First-principles data

crystal, space group, theory, remark, result
CaFeIn, I4/mmm, r2SCAN, -, volume 23.2 Å³/atom
CaY2CrFe2C6, Amm2, r2SCAN, -, shear modulus 84 GPa; Young's modulus 206 GPa
Ga2O(CN2)2, P-3, r2SCAN+rVV10, -, net moment 0.00 μB/atom
BiTi11N11, P4/nmm, r2SCAN, -, density 5.94 g/cm³; energy above competing phases 53 meV/atom; cohesive energy 6.43 eV/atom; states at Fermi level 0.39 per eV per atom
NaMgHf3N5, Cm, r2SCAN, -, computed least direct gap 1.78 eV
Cu2HfO5, P1, r2SCAN, the magnetic order is undecided, largest atomic moment 0.60 μB; magnetisation 0.06 T; size of the spin polarisation at Fermi level 3 %
TiRuTeO7, C2, r2SCAN+rVV10, -, largest atomic moment 0.99 μB; magnetisation 0.00 T
MgNi2Bi, P4/mmm, r2SCAN+rVV10, -, density 9.35 g/cm³; energy above competing phases 229 meV/atom; cohesive energy 3.47 eV/atom; states at Fermi level 0.50 per eV per atom
Nb3SbS6, Cm, r2SCAN+rVV10, -, net moment 0.00 μB/atom
Na4CaTeI4, I4/mmm, HSE06, -, computed least direct gap 3.34 eV; computed band gap with spin-orbit coupling 3.06 eV
PbGeF6, R-3, r2SCAN, -, mean voltage with Li down to 1.5 V 2.76 V; capacity for Li down to 1.5 V 408 mAh/g; change of volume with Li down to 1.5 V 26 %
U7N12, R-3, r2SCAN, -, density 11.45 g/cm³; cohesive energy 6.72 eV/atom
V12Al3C8, P63/mcm, r2SCAN, -, density 5.28 g/cm³; energy above competing phases -12 meV/atom; cohesive energy 6.19 eV/atom; states at Fermi level 0.45 per eV per atom
VSb2Se6, P-31m, r2SCAN+rVV10, -, net moment 0.00 μB/atom
AuRuO2, Cmc21, r2SCAN, -, volume 12.4 Å³/atom
Tl2Mn(SO4)2·6H2O, P21/c, r2SCAN+U+rVV10, -, shear modulus 9 GPa; Young's modulus 25 GPa